Simulation summary

A vacancy–antimony defect pair (Va_Sn–Sb_Sn) in tetragonal rutile stannic oxide (charge -2, spin 1/2, about C1 symmetry, nucleus: Sn with 6 O at 2.06 to 2.07 Å, 3.56 Å from the atom with the most spin) was studied in DD-PBE0 on HSE06 geometries (remark: not fully relaxed; the isotropic part lacks core polarization), where its isotropic ¹¹⁹Sn hyperfine coupling constant A_iso equals 23.4 MHz and its axial component b of the tin-119 hyperfine tensor (A∥ = A_iso + 2b) equals -0.86 MHz.